Calculated properties

reaction acac* → CH3C(O)CHC(CH2)O* + H* on Sc/Si-terminated ScSi(010) (axes c < a < b), acac: acetylacetonate
functional: RPBE//rev-vdW-DF2
remark: not checked against measurements; the program warned about an electronic state
reaction energy for separately adsorbed reactants and products: -0.55 eV

interstitial O2 in low-density a-InGaZnO4 (4.75 g/cm³), charge -2, as a peroxide ion, with O bonded to Zn at 1.98 Å, In at 2.26 Å, and O bonded to Ga at 2.08 Å, In at 2.35 Å
functional: r²SCAN
remark: a learned potential made the glass
length of the O-O bond: 1.492 Å
ω_max of the defect (harmonic, host fixed): 844 cm^-1
average net Bader charge on that O: -0.70 e

Σ9 (110)/(-7-78)[1-10] asymmetric tilt grain boundary in bcc Ta
functional: r²SCAN
remark: not checked against measurements
bulk cleavage energy on the grain boundary planes: 5.54 J/m2

Mo(110), with half a layer of O in threefold hollows (2×1), C atom (bonded to 2 H, C and I) of intact adsorbed EtI, coverage 0.89 per nm²
functional: r2SCAN on r2SCAN+rVV10 geometries
atoms-in-molecules (AIM) charge on C in the ground state: -0.20 e
Bader charge on core-ionised C, counting the hole's positive charge: -1.10 e
screening electrons gained by the adsorbate with the core hole (Bader count, which overstates charge transfer): 0.86

pristine Si0.5Ge0.5(100) in the p(2×2) asymmetric-dimer configuration, recoil ejection of Si from the surface, kick along the outward normal to the Si atom, which has 2 Si-Ge and 1 Si-Si bonds to the surface and lies 0.90 Å below the highest atom, 1.22 nm² cell at 0 K, one trajectory after a recoil of 6.718 eV
functional: r2SCAN molecular dynamics
restoring force on the silicon atom at t = 8.03 fs: 2.39 eV/Å
restoring force on the silicon atom at t = 16.8 fs: 2.00 eV/Å
restoring force on the silicon atom at t = 24.73 fs: 1.47 eV/Å
restoring force on the silicon atom at t = 35.13 fs: 2.48 eV/Å
restoring force on the silicon atom at t = 47.83 fs: 2.39 eV/Å
restoring force on the silicon atom at t = 65.32 fs: 1.25 eV/Å

polar Pca2₁ phase of HfO2 with 6.25 cat.% Ce, ε_biax = +1%, (001) film, one Hf30Ce2O64 SQS, monodomain, axes: 1 long, 3 along P (P = 0 in fluorite)
functional: r²SCAN
remark: not checked against measurements
out-of-plane d33,f of a substrate-clamped film: -4.48 pm/V

beta-ZrF4 (-111), reaction Zr* + pyridine(g) → Zr(py)* (py = pyridine) at a top Zr atom (originally bonded to 6 F), in-plane supercell area: 1.80 nm2
functional: r2SCAN+rVV10
remark: not checked against measurements; a state may be metastable
ΔE_rxn for the ligand-uptake step: -1.30 eV

amorphous SiO2 film surface with an areal OH density of 4.1/nm², reaction PhPO3H2 → C6H6O3P* + H* (by O-H scission, opening one of the surface's Si-O bonds; PhPO3H2 = phenylphosphonic acid), 1.45 nm² periodic slab model
functional: r2SCAN+rVV10
remark: one patch of a glass that a learned potential made; the slab has a lower form
Bader charge on the reacting Si atom in the transition state: 3.37 e
Bader charge on the reacting H atom in the transition state: 0.65 e

F-43m InP containing 7.3×10²⁰ cm⁻³ of S_P defects (3.7% of P sites), periodically arranged neutral impurities, cell dimensions from r2SCAN+rVV10 for the undoped crystal, no spin-orbit interaction
functional: TASK on r2SCAN geometries
remark: the same calculation in HSE06 missed its lab check; the sampled k-points may miss some valleys
optical band gap widening (undoped host, same electron concentration, jellium background): 0.815 eV
m*_opt (undoped host + jellium, same electron concentration): 0.287 m0
Drude plasma frequency of the pristine host with the same electron concentration and a uniform compensating background: 1.87 eV

monoclinic hafnium dioxide, oxygen-site sulfur (S_{O}), oxygen site having 3 hafnium neighbours, mean distance 2.08 Å, excess of spin-up over spin-down worth 0 μB at charge +4 and 1 μB at charge +3, charge +3 relaxed to a metastable form
functional: HSE
remark: it has rearranged away from the named sites; the same atoms are lower as another defect; one charge is never the lowest (negative U); such values missed their lab check
ΔE_rel at q = +4, initial geometry q = +3: 2.65 eV
Huang–Rhys factor S for relaxation in charge state +4 from the geometry of charge state +3: 43
ħΩ (charge +4, +4/+3 configuration coordinate): 59 meV
ΔE_rel at q = +3, initial geometry q = +4: 1.83 eV
Huang–Rhys factor S for relaxation in charge state +3 from the geometry of charge state +4: 78
ħΩ (charge +3, +4/+3 configuration coordinate): 21 meV

Os3Sn7 [Im-3m, #229], r2SCAN-optimized geometry
functional: HSE
ρ₀ × λ, isotropic constant electron mean free path: 23.8 ×10⁻¹⁶ Ω m²

amorphous Y2Si2O7, reaction Si-O + H2O → Si-OH + H-O of one molecule with one Si-O bond, at one 1.7 Å bond picked for a low product, with the attacked Si bonded to 4 O, and the leaving O to 2 Si and 1 Y at angles of 128° and 139° to the bond, at the transition state
functional: r2SCAN+rVV10
remark: a learned potential made the glass; other bonds change too; the highest of 3 saddles; the H passes by way of another atom
distance of the departing oxygen atom from the attacked silicon atom: 2.21 Å
Si–O_mol distance at the attacked Si: 1.77 Å
O–H distance (O from the molecule, H the transferred atom): 1.32 Å
distance between the leaving O and the transferred H: 2.41 Å

gas-phase dissociative electron attachment e⁻ + ZnH(SMe) → Zn(SMe) + H⁻
functional: CCSD(T)//ωB97X-D3(BJ)
remark: not checked against measurements
thermochemical threshold Eth(0 K): 2.62 eV

non-crystalline In-Ga oxide of metal composition In:Ga = 3:1, O atom (bonded to 4 In; 2.67 Å from the defect) at interstitial H (charge +1; as a hydroxyl; nearest metals In at 2.5 Å, In at 2.6 Å, In at 2.8 Å, In at 2.9 Å and In at 2.9 Å)
functional: LAK on r2SCAN geometries
remark: such values missed their lab check; a learned potential made the glass
nuclear quadrupole coupling constant C_Q of ¹⁷O: 3.29 MHz

an extra Sr atom in amorphous Si3N4, charge 0, mean over cells' lowest sites
functional: r²SCAN
remark: this method missed its lab check; a learned potential made the glass; the guest binds to a flaw of the glass in some cells
first-neighbour distance of the Sr atom: 2.46 Å

(0001) face of beta-Si3N4 bearing 6.0 NH2 and 6.0 NH species per square nanometre, C atom (in C13H17HfO; bonded to H, 2 C and Hf; one of 8 alike) of the adsorbed product of the step N-H* + Hf(MeCp)2Me(OMe) → N-Hf(MeCp)2(OMe)* + CH4, adsorbate coverage of 0.67 per nm²
functional: HSE06 ΔSCF on r2SCAN+rVV10 geometries
remark: not checked against measurements; the product may have lower forms
core-level C 1s binding-energy shift (relative to C bonded to H, 2 C and Hf in gaseous Hf(MeCp)2Me(OMe), 1.42, 1.42 and 2.50 Å from its heavy neighbours): -0.99 eV

monoclinic (P21/c) Hf0.5Zr0.5O2 with La on 6.25% and Ga on 6.25% of cation sites and compensating vacancies on 3.12% of O sites, fully relaxed Hf14Zr14La2Ga2O62 supercell, one special quasi-random structure
functional: r²SCAN
remark: not checked against measurements
total energy difference with respect to the polar Pca2_1 polymorph: -29.3 meV per formula unit

gas-phase reaction [Y(OtBu)3]2 → 2 Y(OtBu)3
functional: a collision-limit estimate on r2SCAN-D4//PBE0-D3(BJ)
remark: not checked against measurements
log10 of an upper bound on the high-pressure rate constant in s⁻¹ at 200 °C: -8.5
log10 of an upper bound on the high-pressure rate constant in s⁻¹ at 300 °C: -2.8
log10 of an upper bound on the high-pressure rate constant in s⁻¹ at 400 °C: 1.1

MgO [Fm-3m], Rh on Mg's site, charge +1, no free-carrier scattering, 1e20 defects/cm³
functional: HSE06 (partly with r2SCAN force constants) + T-matrix and Boltzmann transport
remark: the same calculation in r2SCAN missed its lab check on dopants that give free carriers; the defect's scattering is probably a little low
lattice thermal conductivity κL at 200 K: 62.9 W/m-K
lattice thermal conductivity κL at 400 K: 32.7 W/m-K
lattice thermal conductivity κL at 600 K: 21.5 W/m-K

Si(110) covered with hydrogen except at the reacting site, band of the Si-H stretch of SiH bonded to Ge (one mode per cell) at the reacting site after the step SiH2Cl* → SiH* + HCl(g) (at two bonded surface atoms (Ge-SiH2Cl and Ge-H)), slab model with a cell area of 1.3 nm²
functional: rev-vdW-DF2
remark: the product may have lower forms
ω_harm: 1937 cm^-1

silicon carbide (SiC) [P63mc, #186], substitutional Te on the Si site at the (6,2) double Shockley stacking fault on the (0001) plane, 4H polytype, Zhdanov stacking sequence running towards the silicon face, in the 0 charge state
functional: r2SCAN (VASP)
remark: not checked against measurements; the charge may not stay on the guest; a lower structure may be missing
segregation energy E_seg from a hexagonal site in the bulk to the site nearest the stacking-fault plane (negative values indicate attraction): -0.471 eV

a regular Si-N bond near the interface of nitrided SiO2 on Si(001), 1.5 Å into the amorphous SiO2 from interface 1, total charge 0, reaction: Si-N + HF → Si-F + H-N
functional: r2SCAN + harmonic transition-state theory
remark: one path at one site in one model; may include a change elsewhere in the stack; only H's modes are counted, with one too many at the saddle; no tunnelling; not checked against measurements
forward H/D kinetic isotope effect at 125 °C: 0.9
forward H/D kinetic isotope effect at 400 °C: 1.0
reverse-rate isotope ratio, H over D, at T = 125 °C: 1.2
reverse-rate isotope ratio, H over D, at T = 400 °C: 1.2

bare TiN(100), reaction ZrCl4 → ZrCl3* + Cl* at a full inhibitor layer of butanethiol (bound by BuSH → C4H9S* + ½ H2; 5.6 per nm²), less one molecule per cell,, 1.78 nm² cell
functional: r2SCAN+rVV10
remark: not checked against measurements; an unconfirmed saddle; its electronic state is in doubt; the inhibitors move aside, over an unknown barrier; the reference layer relaxed to a lower form
reaction barrier from the adsorbed state: 1.09 eV

Al2O3 on Al0.25Ga0.75N(0001), O atom (bonded to 3 Al at 1.74 to 1.84 Å; 2.8 Å from the defect's centre; 5.1 Å into the amorphous Al2O3 from the interface at the Ga face (0001) of Al0.25Ga0.75N) at an O vacancy (charge 0; 3.2 Å into the amorphous Al2O3 from the interface at the N face (000-1) of Al0.25Ga0.75N) in a stack
functional: HSE06 ΔSCF
remark: atoms' shifts narrowly missed their lab check; one small model of the interface; the glass has partly ordered
O 1s binding energy shift with respect to the same atom without the defect: -0.06 eV